Simulation summary

Task: estimate the GGA-PBEsol result for Cu3Au3Sn2 in R-3m.
Answer: density of states within about 0.2 eV of the Fermi energy 0.257 states/eV per atom

Q: What does r²SCAN give for MoZrN2 in Pnnm, orthorhombic (with the lattice vectors of MoRuN2)?
A: The density of states within about 0.2 eV of the Fermi energy is 0.365 states/eV per atom.

Q: What does r²SCAN give for Cu3AsSe4 in I-42m, tetragonal (+3% uniaxial deformation along [100])?
A: The density of states within about 0.2 eV of the Fermi energy is 0.265 states/eV per atom, the energy relative to the unstrained structure is 2.760 meV per atom and the uniaxial stress (+ tensile, − compressive) is 1.448 GPa.

Q: What does DFT-LDA give for Hf3ZrN4 in Pm-3m, cubic?
A: The density of states within about 0.2 eV of the Fermi energy is 0.310 states/eV per atom.

Task: estimate the r²SCAN result for WP in P-6m2.
Answer: density of states within about 0.2 eV of the Fermi energy 0.388 states/eV per atom and average Fermi velocity 6.638 10⁵ m/s

Q: What does GGA-PBEsol give for Hf3TaC4 in Pm-3m, cubic?
A: The density of states within about 0.2 eV of the Fermi energy is 0.181 states/eV per atom, the GH is 208.1 GPa, the Hill-averaged Young's modulus is 500.1 GPa, the stiffness matrix element C11 is 596.8 GPa, the stiffness matrix element C12 is 120.8 GPa and the stiffness matrix element C44 is 190.2 GPa.

Q: What does GGA-PBEsol give for BaLaFe2O6 in Fm-3m (spins ferromagnetic)?
A: The density of states within about 0.2 eV of the Fermi energy is 0.335 states/eV per atom, the spin polarization near EF is -44.43 % and the maximum local spin moment is 2.796 μB.

Q: What does GGA-PBEsol give for BaFe2PAs in I4mm, tetragonal (under biaxial strain of -3% in the (110) plane)?
A: The density of states within about 0.2 eV of the Fermi energy is 0.547 states/eV per atom, the energy relative to the unstrained structure is 21.19 meV per atom and the direction-averaged in-plane stress σip (positive for tension) is -6.599 GPa.

Q: What does GGA-PBE give for rock-salt VN in Fm-3m?
A: The density of states within about 0.2 eV of the Fermi energy is 0.832 states/eV per atom and the average Fermi velocity is 4.493 10⁵ m/s.

Q: What does DFT-LDA give for NiZnSn2 in P-3m1, trigonal (under 7.5 GPa)?
A: The density of states within about 0.2 eV of the Fermi energy is 0.336 states/eV per atom and the average Fermi velocity is 9.699 10⁵ m/s.

Task: estimate the rSCAN result for NbMo3N4 in P2/m, monoclinic.
Answer: density of states within about 0.2 eV of the Fermi energy 0.471 states/eV per atom

Task: estimate the GGA-PBEsol result for MoSi4C5 in P3m1, trigonal (-1.5% uniaxial deformation along [0001]).
Answer: density of states within about 0.2 eV of the Fermi energy 0.141 states/eV per atom, energy relative to the unstrained structure 3.524 meV per atom and uniaxial stress (+ tensile, − compressive) -7.194 GPa

Q: What does r²SCAN give for cubic perovskite SrNbO3 in Pm-3m, cubic (remark: doubtful)?
A: The density of states within about 0.2 eV of the Fermi energy is 0.237 states/eV per atom.

Q: What does rev-vdW-DF2 give for NbReS2Se2 in P-6m2, hexagonal?
A: The density of states within about 0.2 eV of the Fermi energy is 0.731 states/eV per atom, the spin polarization near EF is 15.97 % and the maximum local spin moment is 0.300 μB.

Task: estimate the LDA (VWN) result for a two-dimensional crystal of iron dibromide (FeBr2).
Answer: density of states within about 0.2 eV of the Fermi energy 0.925 states/eV per atom, spin polarization near EF -99.99 % and maximum local spin moment 3.431 μB

Q: What does GGA-PBE give for TaWN2 in P-6m2, hexagonal?
A: The density of states within about 0.2 eV of the Fermi energy is 0.401 states/eV per atom and the average Fermi velocity is 5.761 10⁵ m/s.